First-principles data

amorphous HfO2 with 6.7 OH per nm², Ru atom (in a molecule with no bond to the surface; bonded to 10 C) of intact adsorbed Ru(EtCp)2, coverage 0.84 per nm² / HSE06 ΔSCF on r²SCAN+rVV10 geometries (remark: not checked against measurements; one small patch, and a learned potential made the glass; less sure for a transition metal in a compound) / core-level Ru 3d5/2 binding-energy shift (relative to Ru bonded to 10 C in gaseous Ru(EtCp)2): -0.57 eV